Computed values

OH-terminated amorphous HfO2 (6.7 OH nm⁻²), reaction O-H* + Hf(NMe2)4 → O-Hf(NMe2)3* + HNMe2 (Hf(NMe2)4 = tetrakis(dimethylamido)hafnium) at a full inhibitor layer of p-toluidine (bound by toluidine + OH* → C7H8N* + H2O; 4.2 per nm²), less one molecule per cell,, lateral cell area 1.19 nm², under 10 Pa of gas by transition-state theory on ωB97M-V//r2SCAN+rVV10 (remark: not checked against measurements; from a constrained structure, not a true saddle; one patch of a glass that a learned potential made; with estimated vibrations) -> log10 of the net rate per site in s⁻¹ at 150 °C, ignoring competing reactions -25.4, log10 of the net rate per site in s⁻¹ at 250 °C, ignoring competing reactions -21.6, log10 of the net rate per site in s⁻¹ at 350 °C, ignoring competing reactions -18.9